Task: estimate the transition-state theory on rev-vdW-DF2//r2SCAN+rVV10 result for the reaction Hf(NMe2)4 → C8H23HfN4* + H* (by C-H scission; Hf(NMe2)4 = tetrakis(dimethylamido)hafnium) at a full inhibitor layer of butylphosphonic acid (bound by BuPO3H2 → PC4H10O3* + ½ H2; 5.4 per nm²) on W (110), bare (1.48 nm² cell, gas at 10 Pa) (remark: not checked against measurements; a structure isn't fully relaxed; from a constrained structure, not a true saddle; with estimated vibrations).
Answer: log10 of the rate constant of the reaction from the adsorbed state in s⁻¹ (250 °C) -75.7

Q: What does transition-state theory on HSE06-D3(BJ)//r2SCAN+rVV10 give for the reaction [C7H17NO2Si]H* + MoCl5 → [C7H17NO2Si]MoCl4* + HCl at a full inhibitor layer of (3-aminopropyl)triethoxysilane (bound by APTES + H* → SiC7H18NO2* + C2H6O; 1.4 per nm²), less one molecule per cell, on amorphous SiO2 with 4.1 OH per nm² (1.45 nm² cell, gas at 10 Pa) (remark: not checked against measurements; an unconfirmed saddle; one patch of a glass that a learned potential made; the slab has a lower form; with estimated vibrations)?
A: The log10 of the rate constant of the reaction from the adsorbed state in s⁻¹ (400 °C) is 1.5.